Q: What does MACE-MPA-0 (machine-learned potential) give for Cs2CdGeS2O2 in C2, #5 (remark: doubtful: the cell and its end members may not have kept one structure)?
A: The energy of mixing from Cs2CdGeO4 and Cs2CdGeS4 in the I-4 structure is 64.71 meV/atom.